BEEF-vdW predicts that stannite CdCu2SiTe4 has a V/N of 29.5 A^3/atom.
PET-OMat-S (machine-learned potential) predicts that orthorhombic SnHf5Se12 (F222) has an enthalpy of formation of -1.09 eV per atom.
DFT-PBEsol gives tetragonal AlGaBaSe4 (P4/nbm) ((001) biaxial strain, ε = +1.5%) a V/N of 28.9 A^3/atom.
OFR2 predicts that BaPt5 (P6/mmm) has an enthalpy of formation of -0.53 eV per atom.